{"compound": "IrCo", "space_group": "I41/amd", "system": "(001) surface, 5.6 Å film", "method": "HSE06", "density of states within about 0.2 eV of the Fermi energy [states/eV per atom]": 0.600, "spin polarization near the Fermi level [%]": -32.23, "highest spin magnetic moment among all atomic sites [μB]": 2.287}
{"compound": "rhombohedral PdAu2", "space_group": "R-3m", "system": "(10-11)-oriented surface, film thickness 13.5 Å", "method": "BEEF-vdW", "remark": "doubtful", "density of states within about 0.2 eV of the Fermi energy [states/eV per atom]": 0.470}